Simulation summary

InFe$_{2}$Ti (P4/mmm, no. 123) (spins up-up-down-down) was studied in WC, where its DOS near E$_{F}$ (about ±0.4 eV) equals 1.111 states/eV per atom and its largest single-site spin moment (m$_{max}$) equals 0.492 μB.
InSbTe$_{3}$ (Cm, no. 8) was studied in rev-vdW-DF2, where its DOS near E$_{F}$ (about ±0.4 eV) equals 0.265 states/eV per atom and its energy relative to the ordered Cmc21 structure equals 4.209 meV per atom.
Within BEEF-vdW, AuCu$_{2}$Ba$_{4}$ (P1, no. 1) (P1 order) is found to have a DOS near E$_{F}$ (about ±0.4 eV) of 0.829 states/eV per atom.
Within v2-sregTM, WMgSe$_{4}$ (P2/c, no. 13) is found to have a DOS near E$_{F}$ (about ±0.4 eV) of 0.258 states/eV per atom.
MoWSn$_{2}$Te$_{8}$ (P3m1, no. 156) was studied in LDA, where its DOS near E$_{F}$ (about ±0.4 eV) equals 0.390 states/eV per atom.
Cu$_{2}$Mn (Cmcm, no. 63) was studied in mBEEF, where its DOS near E$_{F}$ (about ±0.4 eV) equals 0.333 states/eV per atom, its spin polarisation in the vicinity of the Fermi level equals -8.26 % and its largest single-site spin moment (m$_{max}$) equals 3.921 μB.
Sn$_{4}$Si$_{7}$C (Pm, no. 6) was studied in optB88-vdW, where its DOS near E$_{F}$ (about ±0.4 eV) equals 0.139 states/eV per atom.
Within BEEF-vdW, Cu$_{3}$CoPt$_{4}$O$_{8}$ (R$\bar{3}$m, no. 166) is found to have a DOS near E$_{F}$ (about ±0.4 eV) of 0.728 states/eV per atom, a spin polarisation in the vicinity of the Fermi level of -9.86 % and a largest single-site spin moment (m$_{max}$) of 0.343 μB.
Within HSE06, Cr2NiAu (P4/mmm) (+1.2% uniaxial strain along [110]) is found to have a DOS near E$_{F}$ (about ±0.4 eV) of 0.379 states/eV per atom, a spin polarisation in the vicinity of the Fermi level of -10.48 % and a largest single-site spin moment (m$_{max}$) of 3.903 μB.
IrRu$_{3}$ (P3m1, no. 156) (-3.6% biaxial strain in the (0001) plane) was studied in PBEsol, where its DOS near E$_{F}$ (about ±0.4 eV) equals 0.810 states/eV per atom, its E$_{strained}$ − E$_{unstrained}$ equals 97.35 meV per atom and its average of the two in-plane principal stresses (tension taken as positive) equals -34.26 GPa.
Ba2Os3O8 (C2/m) was studied in MS-B86bl, where its DOS near E$_{F}$ (about ±0.4 eV) equals 0.569 states/eV per atom.
MgRh4ZnGa2 (I-4m2) was studied in PBEsol, where its DOS near E$_{F}$ (about ±0.4 eV) equals 0.317 states/eV per atom and its total energy with respect to the P4/mmm configuration with 100% unlike-atom pairs equals 7.095 meV per atom.
Ca2RuCu3O6 (C2/m) was studied in PBEsol, where its DOS near E$_{F}$ (about ±0.4 eV) equals 0.435 states/eV per atom, its spin polarisation in the vicinity of the Fermi level equals 4.61 % and its largest single-site spin moment (m$_{max}$) equals 1.284 μB.
TaMo$_{2}$WO$_{8}$ (P2/m, no. 10) (+1.12% shear strain between [100] and [001]) was studied in OFR2, where its DOS near E$_{F}$ (about ±0.4 eV) equals 0.432 states/eV per atom.
Within r2SCAN, Al$_{4}$Cu$_{4}$Pd$_{4}$Ti$_{2}$ZrHf (I$\bar{4}$2m, no. 121) is found to have a DOS near E$_{F}$ (about ±0.4 eV) of 0.423 states/eV per atom.
Within r2SCAN, CaCu2O3 (Pmmn) (+1.5% uniaxial strain along [100]) is found to have a DOS near E$_{F}$ (about ±0.4 eV) of 0.281 states/eV per atom, an E$_{strained}$ − E$_{unstrained}$ of 1.220 meV per atom and a uniaxial tensile stress (negative in compression) of 2.206 GPa.
Within PBEsol, Fe$_{4}$UB (P6/mmm, no. 191) (remark: doubtful) is found to have a DOS near E$_{F}$ (about ±0.4 eV) of 1.368 states/eV per atom, a spin polarisation in the vicinity of the Fermi level of -24.91 % and a largest single-site spin moment (m$_{max}$) of 1.349 μB.
Within r2SCAN, Pt$_{4}$SiGe (Pmn2$_{1}$, no. 31) is found to have a DOS near E$_{F}$ (about ±0.4 eV) of 0.184 states/eV per atom.
FeMn$_{5}$C$_{2}$ (Pmn2$_{1}$, no. 31) (at 2 GPa) was studied in LAK, where its DOS near E$_{F}$ (about ±0.4 eV) equals 1.089 states/eV per atom.
Within PBEsol, Cu3AsSeS3 (Cm) is found to have a DOS near E$_{F}$ (about ±0.4 eV) of 0.319 states/eV per atom.
Pt$_{5}$CrP (P4/mmm, no. 123) (spins 120° spiral) was studied in PBEsol, where its DOS near E$_{F}$ (about ±0.4 eV) equals 0.798 states/eV per atom, its largest single-site spin moment (m$_{max}$) equals 2.928 μB and its magnetic energy difference ΔE vs. the FM-start calculation equals 96.89 meV per Cr atom.
LaSc3Co4Ge2Si2 (I4mm) was studied in r2SCAN+SOC, where its DOS near E$_{F}$ (about ±0.4 eV) equals 0.661 states/eV per atom.
Within OFR2, Sc2Ti2Ni7Pd5 (I-42m) is found to have a DOS near E$_{F}$ (about ±0.4 eV) of 0.764 states/eV per atom.
Ru$_{3}$Ba$_{2}$O$_{8}$ (C2/m, no. 12) (-2.4% biaxial strain in the (001) plane) was studied in LDA, where its DOS near E$_{F}$ (about ±0.4 eV) equals 0.651 states/eV per atom.
W2VSnSe8 (P3m1) was studied in LDA, where its DOS near E$_{F}$ (about ±0.4 eV) equals 0.546 states/eV per atom, its spin polarisation in the vicinity of the Fermi level equals 11.85 % and its largest single-site spin moment (m$_{max}$) equals 0.821 μB.
Within HSE06, InAl$_{2}$Fe$_{3}$Co$_{6}$ (Immm, no. 71) is found to have a DOS near E$_{F}$ (about ±0.4 eV) of 0.329 states/eV per atom, a spin polarisation in the vicinity of the Fermi level of -25.32 % and a largest single-site spin moment (m$_{max}$) of 3.212 μB.
Within optPBE-vdW, Hf8NiCo3 (P4/mmm) (+2.25% biaxial strain in the (001) plane) is found to have a DOS near E$_{F}$ (about ±0.4 eV) of 1.018 states/eV per atom, a spin polarisation in the vicinity of the Fermi level of -9.42 % and a largest single-site spin moment (m$_{max}$) of 0.717 μB.
Fe$_{3}$U$_{2}$Si (P6$_{3}$/mmc, no. 194) was studied in HSE06, where its DOS near E$_{F}$ (about ±0.4 eV) equals 0.693 states/eV per atom.
InTi$_{4}$O$_{3}$ (P6$_{3}$/mmc, no. 194) (on the lattice of Ti4InN3) was studied in SCAN, where its DOS near E$_{F}$ (about ±0.4 eV) equals 0.573 states/eV per atom.
Au$_{3}$PdRbC$_{6}$N$_{6}$ (P312, no. 149) was studied in vdW-DF2 (remark: doubtful: the average over energy may be far from the value at the Fermi level itself, and can even change the other way), where its DOS near E$_{F}$ (about ±0.4 eV) equals 0.330 states/eV per atom.
Hf$_{7}$TaN$_{4}$ (P3m1, no. 156) was studied in rev-vdW-DF2, where its DOS near E$_{F}$ (about ±0.4 eV) equals 0.540 states/eV per atom.
Au$_{3}$AlSbBi (P2$_{1}$/m, no. 11) was studied in PBEsol, where its DOS near E$_{F}$ (about ±0.4 eV) equals 0.376 states/eV per atom.